Within HSE06-D3(BJ)//r2SCAN+rVV10, tetrakis(dimethylamido)hafnium adsorbed on a full inhibitor layer of butyl(dimethylamino)dimethylsilane (bound by SiMe2(nBu)(NMe2) + H* → SiC6H15* + C2H7N; 2.5 per nm²) on amorphous HfO2 with 6.7 OH/nm² (1.19 nm² supercell) (remark: not checked against measurements; one patch of a glass that a learned potential made) is found to have an E_ads of the molecule (negative = bound) of -0.84 eV.